Simulation summary

transition-state theory on r²SCAN+rVV10 (no better than guessing on published processes) predicts that the initial uptake of tricarbonyl(trimethylenemethane)ruthenium after the inhibitor acetylacetone (enol) (100 Pa; a layer with a one-molecule gap in each cell wherever it stays) on bare Ru(0001) vs. monoclinic ZrO2(-111) hydroxylated to 4.5 nm⁻² bridging OH (precursor pressure at the surface 10 Pa) (remark: this method missed its lab check on sticking probabilities; first steps on ideal surfaces, not a film's selectivity; the limits are for a further step that takes 1 s or no time; this approach missed its lab check on selectivity; uptake on Ru(0001) is rough; uptake on ZrO2 may be too low) has a lower bound on the base-10 logarithm of the uptake rate on Ru(0001) relative to ZrO2 at 150 °C of 16.6, a lower bound on the base-10 logarithm of the uptake rate on Ru(0001) relative to ZrO2 at 250 °C of 14.3, a lower bound on the base-10 logarithm of the uptake rate on Ru(0001) relative to ZrO2 at 350 °C of 12.6, an upper bound for the uptake rate on Ru(0001) relative to that on ZrO2, as log10, at 150 °C of 19.8, an upper bound for the uptake rate on Ru(0001) relative to that on ZrO2, as log10, at 250 °C of 18.4 and an upper bound for the uptake rate on Ru(0001) relative to that on ZrO2, as log10, at 350 °C of 16.1.